First-principles data

Within LDA+SOC, Ta₂LiNaS₄ (space group P3̄m1) is found to have a Debye temperature Θ_D from the average sound velocity of 402.0 K.
Within r2SCAN, CaMg₃O₄ (space group Pmmm) is found to have a Debye temperature Θ_D from the average sound velocity of 845.9 K.